Calculated properties

Co2La3Si2N3(100) (I4/mmm, #139), d_slab = 3.8 Å by DFT-PBEsol -> surface energy γ 1.47 J/m^2